## alpha-quartz GeO2 [P3221], (0001) surface, 9.5 Å film
HSE06@PBE results
E_vac − E_CBM: 4.4 eV

## ordered Ta0.5Nb0.5P2 [Cm, No. 8]
PET-MAD-S 1.6 (machine-learned potential) results
G_VRH: 92.32 GPa
VRH-averaged elastic modulus E: 226.7 GPa
VRH Poisson's ratio: 0.228
polycrystalline longitudinal elastic wave velocity vl: 6.176 km/s
shear sound speed (polycrystalline): 3.668 km/s
Debye characteristic temperature from elastic data: 479.5 K

## In2AlNSb2 (100) surface [I-4m2, No. 119], 4.1 Å film
DFT (r2SCAN) results
density of states within about 0.2 eV of the Fermi energy: 0.180 states/eV per atom

## GaAl3Sb2As2 [Pm, No. 6], point defect V(Sb)⁰ (site 1 of 2), 32-atom cell
DFT-PBEsol results
remark: doubtful: the moment doesn't fit the electron count, so bands are partly filled on this k-mesh
theoretical ε(lowest unoccupied) − ε(highest occupied): 0.000 eV